DFT results

pristine β-Ga2O3(010), surface Ga atom (bonded to 5 O; 1.7 Å below the adsorbate-free surface's top heavy atom) beside reacted AlMe2Cl (split into CH3AlCl (on Ga and O) and CH3 (on Ga)), surface concentration Γ = 0.73 nm⁻² | PBEsol ΔSCF on r²SCAN+rVV10 geometries (remark: its lab check passed, but had no case like this; the surface is metastable, as it has a lower form; other products may be lower) | Ga 2p3/2 core-level shift with respect to the substrate line 0.44 eV